First-principles data

crystal	symmetry	case	functional	remark	result
RaTiO3	Pm-3m	-	DFT-PBEsol	-	cell volume per atom 13.0 A^3/atom
rock-salt ScN	Fm-3m	+3% biaxial strain in the (110) plane, other dimensions held	hybrid DFT (HSE06)	-	minimum optical phonon frequency ω$_{min}$ at the Γ point (imaginary modes negative) 221.5 1/cm
NaLuTe$_2$	R-3m, #166	lattice fixed to that of NaLaTe$_2$	DFT (r2SCAN)	-	mean NN distance 3.204 angstrom; mean Lu-site bond distance (CN = 6) 3.136 angstrom
Sc4GaN5	Immm	-	DFT-PBEsol	without LO-TO splitting	top zone-centre optical mode 659 1/cm
Rb$_2$Na$_2$ThO$_4$	C2/m, #12	-	DD-r²SCANH	-	calculated band gap E$_g$ 4.90 eV
Y$_2$CuAgC	P4/mmm, #123	-	hybrid DFT (HSE06)	-	cell volume per atom 19.1 A^3/atom
Ir$_3$Si	P4/mmm, #123	-	hybrid DFT (HSE06)	without LO-TO splitting	top zone-centre optical mode 414 1/cm
LaCO$_3$F	P-62m, #189	[0001], [11-20] shear strain component = +1.2%	hybrid DFT (HSE06)	-	calculated band gap E$_g$ 6.84 eV
NbPtCu$_4$	F-43m, #216	(110) plane strained biaxially by -0.8%	DFT (r2SCAN)	without LO-TO splitting	top zone-centre optical mode 387 1/cm
Rh$_2$CdHg$_3$	Cmmm, #65	-	DFT (r2SCAN)	without LO-TO splitting	top zone-centre optical mode 160 1/cm
Hf$_5$Cr	Cmmm, #65	-	HSE12s	without LO-TO splitting	top zone-centre optical mode 283 1/cm
BaSrCrTaO$_6$	F-43m, #216	-	SevenNet-l3i5 (machine-learned potential)	not the ground state	arithmetic mean of the Voigt and Reuss shear moduli 89.09 GPa; Young's modulus (Voigt–Reuss–Hill average) 224.8 GPa; highest Γ-point phonon frequency of the simulation cell 800.4 1/cm; mixing energy relative to Sr$_2$CrTaO$_6$ and Ba$_2$CrTaO$_6$ in the I4/m structure 7.312 meV/atom; ν$_H$ 0.262; longitudinal acoustic velocity (polycrystalline average) 6.287 km/s
YMo$_5$	P4/mmm, #123	-	vdW-DF-cx	-	cell volume per atom 17.0 A^3/atom
In4AlP4As	Imm2	+1.5% biaxial strain in the (010) plane	hybrid DFT (HSE06)	-	calculated direct band gap 1.389 eV; E(ε) − E(0) 4.913 meV/atom; average in-plane stress (tensile positive) 2.067 GPa
InGaN2	P-4m2	-2% biaxial strain in the (100) plane	GFN1-xTB (tight binding)	-	cell volume per atom 14.5 A^3/atom
Ta2Pd	I4/mcm	-	r²SCAN+rVV10	-	cell volume per atom 17.1 A^3/atom